Simulation summary

According to PBEsol, the Hf-Co compound Hf7Co6 (R-3m, No. 166) has a density of states within about 0.4 eV of the Fermi energy of 0.966 states/eV per atom.
At the HISS level, the Re-Fe-Co compound Re3Fe2Co3 (Pm, No. 6) shows a density of states within about 0.4 eV of the Fermi energy of 0.411 states/eV per atom, a spin polarization near the Fermi level of -7.27 % and a largest single-site spin moment (m_max) of 3.378 Bohr magnetons.
According to r2SCAN, SiTe2 (Pa-3) (-1.6% uniaxial strain along [111]) has a density of states within about 0.4 eV of the Fermi energy of 0.549 states/eV per atom, a strain energy per atom of 1.441 meV/atom and a longitudinal stress in uniaxial tension (+) or compression (−) of -1.087 GPa.
According to r2SCAN, Nb4GaC3 (P63/mmc) (-1.6% biaxial strain in the (0001) plane) has a density of states within about 0.4 eV of the Fermi energy of 0.304 states/eV per atom, a strain energy per atom of 9.792 meV/atom and a ⟨σ_∥⟩ (tension positive) of -7.658 GPa.